Simulation summary

transition-state theory on r2SCAN+rVV10 predicts that the reaction Si-H* + Si2Cl6 → Si-Si(SiCl3)Cl2* + HCl (ligand exchange on a hydrogen-ended surface; SiCl3 = trichlorosilyl) on hydrogen-terminated Si(111) surface with one H atom bonded to each topmost Si (1.15 nm² supercell) (remark: not checked against measurements) has a decadic logarithm of the rate of passage over the barrier (s⁻¹ per empty site) starting from gas at 1 Torr and 100 °C of -27.8, a decadic logarithm of the rate of passage over the barrier (s⁻¹ per empty site) starting from gas at 1 Torr and 200 °C of -21.8, a decadic logarithm of the rate of passage over the barrier (s⁻¹ per empty site) starting from gas at 1 Torr and 300 °C of -17.8, a decadic logarithm of the rate of passage over the barrier (s⁻¹ per empty site) starting from gas at 1 Torr and 400 °C of -15.0, a log10 of the rate constant (s⁻¹) for reaction from the adsorbed state at 100 °C of -19.4 and a log10 of the rate constant (s⁻¹) for reaction from the adsorbed state at 200 °C of -12.7.
transition-state theory on HSE06-D3(BJ)//r2SCAN+rVV10 predicts that the reaction SbH3(g) → SbH2* + H* (dissociative adsorption; SbH2 goes to the Si atom and H to the Ge atom) at the two atoms of one dimer (bare Si and bare Ge) on clean Si(001)-(2×1) (2.36 nm² surface cell) (remark: r2SCAN+rVV10 missed its lab check on barriers; a lower path may exist) has a decadic logarithm of the rate per available site in 1/s, from the gas phase over the barrier, at 1 Torr and 1000 °C of 4.4, a log10 of the rate constant in s⁻¹ from the adsorbed state at 400 °C of 7.4, a log10 of the rate constant in s⁻¹ from the adsorbed state at 600 °C of 8.5, a log10 of the rate constant in s⁻¹ from the adsorbed state at 800 °C of 9.3 and a log10 of the rate constant in s⁻¹ from the adsorbed state at 1000 °C of 9.7.
transition-state theory on HSE06-D3(BJ)//r2SCAN+rVV10 gives the reaction GeH4(g) → GeH3* + H* (dissociative adsorption; GeH3 goes to the C atom and H to the Si atom) at the two atoms of one dimer (bare Si and bare C) on clean Si(001)-2×1 (2.36 nm² cell) (remark: r2SCAN+rVV10 missed its lab check on barriers) a decadic logarithm of the rate per available site in 1/s, from the gas phase over the barrier, at 1 Torr and 400 °C of 4.2, a decadic logarithm of the rate per available site in 1/s, from the gas phase over the barrier, at 1 Torr and 600 °C of 3.9, a decadic logarithm of the rate per available site in 1/s, from the gas phase over the barrier, at 1 Torr and 800 °C of 3.7, a decadic logarithm of the rate per available site in 1/s, from the gas phase over the barrier, at 1 Torr and 1000 °C of 3.6, a log10 of the rate constant in s⁻¹ from the adsorbed state at 400 °C of 9.5 and a log10 of the rate constant in s⁻¹ from the adsorbed state at 600 °C of 9.9.
transition-state theory on r2SCAN+rVV10 gives the reaction PH3(g) → PH2* + H* (dissociative adsorption) at the two atoms of one dimer (bare Ge and bare Ge) on H-terminated Ge(001)-(2×1) except at the reaction site (2.56 nm² surface cell) (remark: this method missed its lab check on barriers) a decadic logarithm of the rate per available site in 1/s, from the gas phase over the barrier, at 1 Torr and 300 °C of 3.8, a decadic logarithm of the rate per available site in 1/s, from the gas phase over the barrier, at 1 Torr and 400 °C of 3.6, a decadic logarithm of the rate per available site in 1/s, from the gas phase over the barrier, at 1 Torr and 500 °C of 3.4, a log10 of the rate constant in s⁻¹ from the adsorbed state at 300 °C of 6.2, a log10 of the rate constant in s⁻¹ from the adsorbed state at 400 °C of 7.1 and a log10 of the rate constant in s⁻¹ from the adsorbed state at 500 °C of 7.8.
transition-state theory on ωB97M-V//r2SCAN+rVV10 gives the reaction O-BCl2* + H → O-BCl* + HCl (ligand's removal by a hydrogen atom; following O-H* + BCl3 → O-BCl2* + HCl; the grafted B is bonded to one O of the surface) on SiO2(101) surface (α-cristobalite) bearing 4.9 OH/nm² as single silanols (1.63 nm² surface cell) (remark: not checked against measurements) a decadic logarithm of the rate per available site in 1/s, from the gas phase over the barrier, at 1 Torr and 100 °C of -11.1, a decadic logarithm of the rate per available site in 1/s, from the gas phase over the barrier, at 1 Torr and 200 °C of -7.6, a decadic logarithm of the rate per available site in 1/s, from the gas phase over the barrier, at 1 Torr and 300 °C of -5.3 and a decadic logarithm of the rate per available site in 1/s, from the gas phase over the barrier, at 1 Torr and 400 °C of -3.7.
transition-state theory on RPBE//r2SCAN+rVV10 predicts that the reaction N-SiH2I* + NH2 → N-SiHI* + NH3 (hydrogen abstraction by a radical; following N-H* + SiH2I2 → N-SiH2I* + HI; the grafted Si is bonded to one NH of the surface) on β-Si3N4(0001) surface with 6.0 NH2/nm² and 6.0 NH/nm² (1.50 nm² supercell) (remark: not checked against measurements) has a decadic logarithm of the rate of passage over the barrier (s⁻¹ per empty site) starting from gas at 1 Torr and 100 °C of 2.8, a decadic logarithm of the rate of passage over the barrier (s⁻¹ per empty site) starting from gas at 1 Torr and 200 °C of 2.9, a decadic logarithm of the rate of passage over the barrier (s⁻¹ per empty site) starting from gas at 1 Torr and 300 °C of 3.0 and a decadic logarithm of the rate of passage over the barrier (s⁻¹ per empty site) starting from gas at 1 Torr and 400 °C of 3.1.